Calculated properties

Fe3Sn, (0001) film, about 8 Å thick, with Si for the outermost Sn by DFT-PBE → calculated band-gap energy 0.0 eV
In6AsP2Sb3 (P31m, #157), (10-10)-oriented surface, 6.7 Å film by r²SCAN+D4 → calculated band-gap energy 1.0 eV
HfIr3Co3As4 (Amm2, #38) by DFT-PBE → calculated band-gap energy 0.0 eV
α-cristobalite-like carbon dioxide (P4_12_12, #92), (100)-oriented surface, 4.0 Å film by DFT (LDA) → calculated band-gap energy 4.4 eV